Simulation summary

| compound | case | method | remark | reverse activation barrier from the separately adsorbed products [eV] |
|---|---|---|---|---|
| Si2H6* → 2 SiH3* on Si-precovered Ru(0001) (11.8 Si/nm²) | 1.02 nm² of surface per periodic cell | optB88-vdW//rev-vdW-DF2 | the same calculation in rev-vdW-DF2 missed its lab check on clean surfaces' barriers; the surface itself rearranges; the layer rearranges into a lower form than its reference; the layer has a lower arrangement that the search missed; a lower path, on which other bonds change too, may exist | 2.44 |
| the reaction IrF* → Ir* + F* on Ir(211) precovered with 7.3 CO per nm² | 1.09 nm² cell | r2SCAN+rVV10//rev-vdW-DF2 | the same calculation in rev-vdW-DF2 missed its lab check on clean surfaces' barriers; the layer rearranges into a lower form than its reference; the layer has a lower arrangement that the search missed | 0.19 |